Simulation summary

Crystal & Symmetry & Method & Result \\
\hline
tetragonal GeP & - & r2SCAN & bulk modulus B0 85 GPa \\
CdV2O(PO4)2 & Pnma, no. 62 & r2SCAN+U & fully spin-polarised energy range at the top of the valence band 2.09 eV; width of the fully spin-polarized energy window above the CBM 1.21 eV \\
Ca2Pt4CuGa3 & P-4m2 & r2SCAN & bulk modulus B0 121 GPa \\
C14H14IN3O3S & P-1 & r2SCAN+rVV10 & NN C–H separation 1.08 Å; NN C–O separation 1.22 Å; NN C–N separation 1.34 Å; nearest-neighbour spacing d(C–C) 1.37 Å; NN O–S separation 1.44 Å; NN N–I separation 2.23 Å \\